DFT results

NaAg2SbS4 [I-42m], (100) surface, 6.1 Å film by DFT (LDA) -> average nearest-neighbor distance 2.384 angstrom, film thickness (nucleus to nucleus) 5.607 angstrom, minimum distance between any two atoms 2.331 angstrom
As2Se3 (arsenic triselenide) [C2/m, no. 12], ultrathin sheet, 3 layers by rev-vdW-DF2 -> conduction band minimum below the vacuum level 4.56 eV
geversite (platinum diantimonide) by r²SCAN+D3(BJ)-ATM -> density of states within about 0.4 eV of the Fermi energy 0.136 states/eV per atom
WTiNbVO8 [Pm, no. 6] by PET-OMat-S (machine-learned potential) -> compression modulus 187 GPa
Pb2SnSe3(100) [I4/mmm, no. 139], 4.3 Å film by r²SCAN+rVV10 (remark: doubtful: it includes the strain energy of another functional's geometry) -> specific surface energy 0.31 J m-2
Sr2ZrTiO6 [Fm-3m, no. 225] by DFT-PBEsol (remark: doubtful: the cell and its end members may not have kept one structure) -> formation energy referenced to the Pm-3m phases of SrTiO3 and SrZrO3 1.005 meV per atom
InAl2As3(11-20) [P3m1, no. 156], 6.2 Å film by DFT-PBE -> E_vac − E_VBM 5.23 eV
Hf2Zr3Pb [P-6m2, no. 187], point defect Vac(Pb)[0], 24-atom cell by DFT-PBEsol -> density of states within about 0.4 eV of the Fermi energy 1.015 states/eV per atom
wurtzite AlSb [P63mc], (10-10) surface, 15.2 Å film by HSE06@PBE -> E_vac − E_VBM 5.12 eV [lab value: AlSb (phase not stated): ionisation energy 5.22 eV (photothreshold)]
ordered W0.75Mo0.25 [Cmmm, no. 65] by DFT-PBE -> lattice parameter a 3.174 angstrom, b-axis lattice constant 4.495 angstrom, c lattice constant 9.002 angstrom, D_calc 16.74 g/cm3, average nearest-neighbor distance 2.749 angstrom, minimum distance between any two atoms 2.749 angstrom
MgCdSSe [P3m1], neutral Se-on-S antisite, 36-atom cell, from the pure elements by r²SCAN+D3(BJ)-ATM -> E_f 0.36 eV
Ru2NiAl3 [Cmmm], (100) surface, 8.2 Å film by DFT-PBEsol -> average nearest-neighbor distance 2.518 angstrom, film thickness (nucleus to nucleus) 6.222 angstrom, minimum distance between any two atoms 2.474 angstrom
ordered AlP0.5As0.5 [R3m, no. 160] by DFT-r2SCAN -> theoretical widest DOS gap near the Fermi level E_F 1.681 eV, theoretical E_LUMO − E_HOMO 1.681 eV
PtHgIn [P3m1, no. 156], point defect Cd(In) (site 3 of 3), 1 in 12 by optB86b-vdW (remark: doubtful: it includes the strain energy of another functional's geometry) -> substitution energy E_sub 0.34 eV
scrutinyite-type tin dioxide(001), 7.9 Å film by DFT-r2SCAN -> specific surface energy 1.74 J m-2
Bi2Te3 (bismuth telluride) [R-3m, no. 166], ultrathin sheet, 1 layer by PBE+rVV10L -> conduction band minimum below the vacuum level 4.45 eV [lab value: Bi2Te3 (R-3m): electron affinity 5.2 eV]